HSE06 (relaxed in HSE06) + transition-state theory with r²SCAN prefactors predicts that interstitial H in amorphous In-Ga-Sn-Zn oxide (In:Ga:Sn:Zn = 2:1:1:2) (mean over sites) (remark: a learned potential made the glass; not checked against measurements; only 9 of 18 sites gave a value; in r2SCAN it would probably ionise first at some sites; a larger cell would probably lower r2SCAN's barrier at most sites) has a log10(k/s⁻¹) for the lowest-barrier M–H → hydroxyl conversion at 100 °C, q = -1 of -1.2, a log10(k/s⁻¹) for the lowest-barrier M–H → hydroxyl conversion at 250 °C, q = -1 of 2.9 and a log10(k/s⁻¹) for the lowest-barrier M–H → hydroxyl conversion at 400 °C, q = -1 of 5.3.
HSE06 on r²SCAN+rVV10 geometries gives wurtzite ZnO with Li on 16.7% of the cation sites and Sc on 16.7% of the cation sites (stress-free, one quasi-random Zn32Li8Sc8O48 cell, uniform polarization reversal through the layered hexagonal structure) a computed energy band gap (at the transition state) of 2.77 eV.
r²SCAN molecular dynamics predicts that the recoil ejection of HfS from the surface of initially bare monoclinic HfO2(-111), then modified (O replaced by S: 6.9 per nm²) (kick along the outward normal to the group HfS as a whole with ligands that it shared with its neighbours, which has 4 Hf-S and 1 S-Hf bonds to the surface and whose Hf lies 1.21 Å below the highest atom, 1.31 nm² cell at 0 K, one trajectory after a recoil of 16.34 eV, the departing fragment being the kicked atoms with any ligands that hung on them, less any that have broken away) has an upward displacement of the departing fragment at t = 120.43 fs of 3.55 Å, an upward displacement of the departing fragment at t = 147.43 fs of 4.00 Å, an upward displacement of the departing fragment at t = 183.43 fs of 4.50 Å, an upward displacement of the departing fragment at t = 234.12 fs of 5.00 Å, an upward displacement of the departing fragment at t = 297.11 fs of 5.51 Å and an upward displacement of the departing fragment at t = 360.11 fs of 6.02 Å.
r²SCAN+rVV10 predicts that P21/c ZrO2 with 12.5% of the cations replaced by Pr, charge-balanced by O vacancies at 3.12% site concentration (fully relaxed Zr28Pr4O62 supercell, one special quasi-random structure) (remark: not checked against measurements) has a direction-averaged optical permittivity of 4.77.
HSE predicts that Fe_i in Si2CN4 (space group No. 41) (using elemental reference phases for the atomic chemical potentials) (remark: a lower state may be missing; a hybrid suits this metal reservoir poorly; not checked against measurements) has a formation energy (charge -2, Fermi level at VBM) of 11.11 eV and a formation energy (charge -3, Fermi level at VBM) of 16.73 eV.
DD-r²SCAN predicts that In on Ga's site next to Zn on Ga's site in wurtzite GaN (space group P63mc) (net spin 1 μB at charge 0 and 0 μB at charge -1) (remark: such values missed their lab check) has a vertical emission energy for radiative electron capture at charge state 0 of 2.45 eV and a vertical hole photoionization energy of the defect in charge state 0 of 1.24 eV.
TASK on r²SCAN+rVV10 geometries gives a short-circuited Mo(110)/Hf0.5Zr0.5O2(001)/Mo(110) capacitor with a polar Pca2_1 film (8 cation planes thick, ordered alloy, bcc Mo strained to fit the film, abrupt single-domain model, polarization counted from cubic fluorite, with 1/2 O removed and 1/2 F added for each outermost cation at its top interface) (remark: not checked against measurements; such voltages were far off in lab checks, mostly with the wrong sign) a top-minus-bottom electron barrier asymmetry at D = 0, expressed as a voltage of 0.02 V.
r²SCAN on HSE06 geometries gives S on O's site next to interstitial Cu in alpha-quartz SiO2 (space group P3221) (charge 0, spin 1/2, about C1 symmetry, nucleus: O with 2 Si at 1.61 to 1.63 Å, 3.4 Å from the atom with the most spin) (remark: this charge is never the stable one) an eQV_zz/h at the ¹⁷O nucleus of -5.07 MHz and an atomic spin population (Voronoi partitioning) of 0.016 electrons.